Within r2SCAN+rVV10, the (001) surface of Cu2HgGeTeSe3 in Cm is found to have a surface energy of 0.44 J/m². Within r2SCAN, Bi7CoAl8B16O48 (0 0 1) in C2 is found to have a surface energy of 0.84 J/m². CuYSb2 (2 0 1) in P4/nmm was studied in r2SCAN (remark: perhaps lowered by a distortion), where its surface energy equals 0.83 J/m². Within r2SCAN, delta′-SrSiO3 (1 0 0) in P2_1/c is found to have a surface energy of 0.85 J/m². Within r2SCAN, the (201) surface of NdRh3Sb2 in C2/m is found to have a surface energy of 1.40 J/m². IrB (11-21) in P-6m2 was studied in r2SCAN, where its surface energy equals 1.92 J/m². Within r2SCAN, the (100) surface of B2 NiSi in Pm-3m (no spin) is found to have a surface energy of 0.41 J/m². Within r2SCAN, ordered Sr2Ge0.125Si0.875O4 (1 0 1) in P1 is found to have a surface energy of 0.98 J/m². Within r2SCAN, Zn3Pd2Sr (21-32) in P6/mmm is found to have a surface energy of 1.05 J/m². Ag2ZrSi2 (1 1 4) in I4/mmm was studied in r2SCAN, where its surface energy equals 0.93 J/m². ZnCu2SiSe2S2 (1 1 0) in Pc was studied in r2SCAN, where its surface energy equals 0.36 J/m². VGe (2 0 1) in P2_13 was studied in r2SCAN, where its surface energy equals 1.78 J/m².